Calculated properties

P on the O site (P_O) in baddeleyite-type HfO2 (on the O site with 4 Hf neighbours at a mean 2.20 Å, net spin 0 μB at charge +3 and 1 μB at charge +2, in a metastable form at charge +2) was studied in HISS (remark: it has rearranged away from the named sites; one charge is never the lowest (negative U); the host also self-traps holes; such values missed their lab check), where its PL band width W(0 K) for hole capture by the +2 state equals 0.53 eV.